Computed values

At the hybrid DFT (HSE06) level, CuRe3Te4Br2 in P-1 shows a theoretical VBM–CBM gap of 1.17 eV.